Task: estimate the r²SCAN result for Ni3AuSn2 in P6/mmm.
Answer: (ρλ)_c 9.463 10⁻¹⁶ Ω m²